Calculated properties

RuSe2 in Pnnm by GW (G0W0@PBEsol) → calculated E_gap 0.62 eV; vs experiment: RuSe2 (Pa-3): band gap 0.9 eV
PbO in Pmn21, +0.75% biaxial strain in the (010) plane by HSE06@PBE → calculated E_gap 2.61 eV; vs experiment: unstrained PbO (phase not stated): band gap 2.8 eV
MoWNb2S8 in P3m1 by PBE+D3(BJ) → calculated E_gap 0.00 eV
OsMg2H6 in Fm-3m by GW (G0W0@PBE) → calculated E_gap 4.67 eV
dolomite (MgCaC2O6) by r²SCAN+rVV10 → calculated E_gap 5.77 eV
B8N7P in Pm by r²SCAN → calculated E_gap 0.69 eV
NbV2N3 in P-3m1 by r²SCAN → calculated E_gap 0.00 eV
FeNaO2 in C2/m, +0.75% biaxial strain in the (001) plane by PBE (remark: doubtful: the gap is so narrow that the bands may be crossed or inverted) → calculated E_gap 0.04 eV
AlGaN2 in P3m1, +2.25% biaxial strain in the (0001) plane, other dimensions held by GW (G0W0@PBE) → calculated E_gap 3.49 eV
HgCd3Te4 in Cm, -1% biaxial strain in the (100) plane by HSE06@PBE → calculated E_gap 1.02 eV; vs experiment: Cd0.75Hg0.25Te (alloy, F-43m): optical gap 1.03 eV (film, electrodeposited, annealed at 300 C, optical absorption)
Cu3Al2YO6 in C2/m by HSE06 → calculated E_gap 3.49 eV
Sn2GeSiO8 in Cmmm, +2.4% uniaxial strain along [001], other dimensions held by WC → calculated E_gap 1.03 eV